First-principles data

rhombohedral MnCo5Ga4 (space group R-3m) by r2SCAN (remark: the magnetic order is undecided) -> net moment 0.0 μB/atom
orthorhombic Co13Ni3 (space group Amm2) by r2SCAN -> net moment 1.6 μB/atom
tetragonal CaHgZn2Te4 (space group I-42m) by HSE06 with spin-orbit coupling -> calculated band gap 1.6 eV
monoclinic MnNi3Ga (space group C2/c) by r2SCAN -> bulk modulus 174 GPa
calcite-type ScBO3 (space group R-3c) by AFQMC on cohesion (against r2SCAN) -> correction by AFQMC to the cohesive energy -0.05 eV per atom
V10Ge3Si3 (space group Fmm2) by r2SCAN -> largest atomic moment 0.74 μB, magnetisation 0.00 T, size of the spin polarisation at Fermi level 0.00 %, lead of parallel spins over the best other order -4 meV per magnetic atom
cubic ZnBe3Se4 (space group P-43m) by r2SCAN -> density 4.57 g/cm³, energy above competing phases 25 meV/atom, cohesive energy 3.76 eV/atom
tetragonal In2BiP (space group I-42d) by r2SCAN+rVV10 -> volume 31 Å³/atom